Within PBEsol on HSE06 geometries, Cd on In's site in bixbyite In2O3 [Ia-3] (charge 0, spin 1/2, on the In site with 6 O at a mean 2.19 Å, about C2 symmetry, nucleus: In with 6 O at 2.14 to 2.23 Å, 4.33 Å from the atom with the most spin, mean of 2 alike) (remark: the sign means little, as η is near 1) is found to have a ¹¹⁵In nuclear quadrupole coupling constant of 121 MHz.